- PbSnSTe in R3m: PBE (remark: doubtful: the gap is so narrow that the bands may be inverted) mean electron effective mass 0.13 electron masses
- Al2Se3 in R3: PBEsol mean electron effective mass 0.18 electron masses
- rhombohedral BiAlO3 in R3c, -3% biaxial strain in the (0001) plane: PBEsol mean electron effective mass 0.36 electron masses
- ScAlN2 in Cm: r2SCAN mean electron effective mass 1.02 electron masses
- GeSi2N4 in P21/m, (010) plane strained biaxially by +1%, remaining dimensions unchanged: PBEsol mean electron effective mass 0.42 electron masses
- NaLaZr2O6 in I-42m: PBE (remark: doubtful) mean electron effective mass 1.22 electron masses
- TaNbO5 in Pmn21: PBEsol mean electron effective mass 0.51 electron masses
- NaSbSeTe in P3m1: mBJ mean electron effective mass 0.17 electron masses
- MgSn2ZnO4 in P4/nmm, at 1 GPa: LDA mean electron effective mass 0.41 electron masses
- YLuTa2O8 in C2, +3% strain along the [010] axis, no transverse cell relaxation: r2SCAN (remark: doubtful) mean electron effective mass 1.47 electron masses
- BaSr2MgGe2O8 in P-3m1, (0001)-plane biaxial strain: -4.5%: PBE mean electron effective mass 0.40 electron masses
- AlLuO3 in P-3m1: PBE mean electron effective mass 0.37 electron masses
- ordered Al0.8Ga0.2N in R3m: LDA mean electron effective mass 0.38 electron masses
- Cu4InGa3O8 in P-3m1, (10-10)-plane biaxial strain: -2%: optB88-vdW mean electron effective mass 0.53 electron masses
- InGaAl4As6 in C222: LDA mean electron effective mass 0.07 electron masses
- ordered Ta0.5Nb0.5N in C2, -2.4% axial strain in the [100] direction: WC (remark: doubtful) mean electron effective mass 0.48 electron masses
- Ge6SSe2Te3 in C2/m: vdW-DF-cx (remark: doubtful) mean electron effective mass 0.10 electron masses
- zincblende AlAs in F-43m, -2.4% axial strain in the [001] direction: PBE+D3(BJ) mean electron effective mass 0.45 electron masses [observed: unstrained AlAs (F-43m): electron mass = 0.71 m_e (low temperature)]
- Mg2ZnO3 in P-3m1: LDA mean electron effective mass 0.33 electron masses
- alpha-V2O5 in Pmmn, (100)-plane biaxial strain: +0.5%: PBEsol mean electron effective mass 2.71 electron masses
- LaTa3O9 in C2/m, +2% axial strain in the [010] direction: r2SCAN (remark: doubtful) mean electron effective mass 0.49 electron masses
- Ga6ScInN8 in R-3m: PBE mean electron effective mass 0.25 electron masses
- vacancy-ordered double perovskite Cs2TeCl6, (001)-plane biaxial strain: -2%: GLLB-SC mean electron effective mass 0.77 electron masses
- Mo4S3Se4Te in P3m1: r2SCAN mean electron effective mass 0.56 electron masses
- BaSrHf2O6 in P4/mmm, with the lattice vectors of BaSrTi2O6: PBEsol mean electron effective mass 0.41 electron masses
- Li2TaNbO6 in R3, -1.6% axial strain in the [0001] direction: PBEsol (remark: doubtful) mean electron effective mass 1.34 electron masses
- Ba4CaSn5O15 in P4/mmm: r2SCAN mean electron effective mass 0.21 electron masses
- rhombohedral Al4C3, (0001)-plane biaxial strain: +1.5%: r2SCAN (remark: doubtful) mean electron effective mass 0.35 electron masses
- ferruccite (NaBF4) in Cmcm: LDA mean electron effective mass 0.61 electron masses
- WTeMo2O12 in Cm, -1.5% biaxial strain in the (001) plane, other dimensions held: PBEsol mean electron effective mass 0.81 electron masses
- Sr2HfTiO6 in I4/m: PBE (remark: doubtful) mean electron effective mass 0.78 electron masses
- MoSeTe in Pm, (001)-plane biaxial strain: +0.8%: rev-vdW-DF2 mean electron effective mass 0.79 electron masses